First-principles data

InP: InP with 2 C and 2 O added, and 1 In and 1 P removed, in charge state −2, structure 7adb88 was studied in PBEsol, where its energy relative to the initial configuration equals 0.45 eV.